Simulation summary

Crystal; Case; Functional; Remark; Result
elementary step AlH(CH3)2Cl* → Al(CH3)2Cl* + H* at the Al/Ru-terminated (110) surface of RuAl; -; rev-vdW-DF2; "this method missed its lab check; the saddle is mainly another motion than the bond's breaking; further bonds break past the saddle"; reaction barrier measured from the adsorbed reactant 0.06 eV
reaction Rh(C2H4)2(acac)* → Rh(C2H4)2* + acac* on Rh(211) precovered with 7.9 O per nm²; 1.78 nm² cell, acac: acetylacetonate; optB88-vdW//rev-vdW-DF2; "the same calculation in rev-vdW-DF2 missed its lab check on clean surfaces' barriers; the surface itself rearranges; the barrier may be too high, as the path starts above the reactants' lowest state; the saddle has no imaginary mode on a rigid slab; the layer rearranges into a higher form than its reference, and a lower one may exist; DFT didn't follow the whole path"; reaction barrier measured from the adsorbed reactant 1.57 eV
H loss from cyclo[CH2CH2CH2CH2CHCH]* to the surface, giving cyclo[CH2CH2CH2CHCHCH]* + H*, on Ir(100); -; rev-vdW-DF2; this method missed its lab check; "reaction barrier measured from the adsorbed reactant 0.24 eV; transition-state level on the energy profile, with the gas-phase reactant as zero -1.55 eV"
reaction Ru(acac)2(CO)2* → Ru(acac)2(CO)* + CO* on Ru(0001) precovered with 5.0 CH3 per nm²; 1.59 nm² cell, acac: acetylacetonate; rev-vdW-DF2; this method missed its lab check on clean surfaces' barriers; "reaction barrier measured from the adsorbed reactant 0.23 eV; transition-state energy relative to that on the clean surface, both referenced to the gas phase 1.48 eV"
dissociation of adsorbed MoOCl3 into adsorbed MoCl3 and O on O-precovered Mo(110) (10.7 O atoms per nm²); cell cross-section 1.12 nm^2; optB88-vdW//rev-vdW-DF2; "the same calculation in rev-vdW-DF2 missed its lab check on clean surfaces' barriers; the layer rearranges into a higher form than its reference, and a lower one may exist; an adsorbed state may be short-lived; it may split as it lands; a ligand has nearly left the adsorbed molecule; the layer has a lower arrangement that the search missed; the barrier may be far too high, as the path may not begin at the reactant's lowest pose; only an estimate, as no saddle converged"; reaction barrier measured from the adsorbed reactant 1.62 eV
reaction SiH3Cl* → SiH2Cl* + H* on Si-terminated IrSi(011) (axes b < a < c) precovered with 4.4 PF3 per nm²; cell cross-section 1.57 nm^2; rev-vdW-DF2; this method missed its lab check on clean surfaces' barriers; "reaction barrier measured from the adsorbed reactant 0.19 eV; transition-state energy relative to the separately adsorbed products 0.91 eV; transition-state energy relative to that on the clean surface, both referenced to the gas phase 0.32 eV"
the reaction HCHO* → CH2* + O* on Al/Cu-terminated θ-CuAl2(101); -; rev-vdW-DF2; this method missed its lab check; "reaction barrier measured from the adsorbed reactant 0.61 eV; transition-state level on the energy profile, with the gas-phase reactant as zero -0.99 eV"
AlHF2(ads) → AlHF(ads) + F(ads) on Al-terminated NiAl(100); -; rev-vdW-DF2; this method missed its lab check; "reaction barrier measured from the adsorbed reactant 0.47 eV; transition-state level on the energy profile, with the gas-phase reactant as zero -2.04 eV"